DFT results

Compound & Space group & System & Theory & Remark & Result \\
\hline
PbPd5Sb & P4/mmm & - & PET-MAD-S 1.6 (machine-learned potential) & without LO-TO splitting & highest phonon wavenumber at q = 0 (without LO–TO splitting) 200 cm⁻¹ \\
Pb6S2SeTe3 & Pmmm & - & HSE & - & calculated band gap Eg 0.50 eV \\
ordered Ta3Al0.5Ga0.5 & Amm2 & - & GGA-PBEsol & doubtful: two programs disagree under PBEsol & k at 589 nm 3.485; k at 193 nm 2.463 \\
Co2PuSi2 & Fmmm & [100] axis strained uniaxially by +2.25% & MACE-MPA-0 (machine-learned potential) & - & cell volume per atom 15.2 Å³/atom \\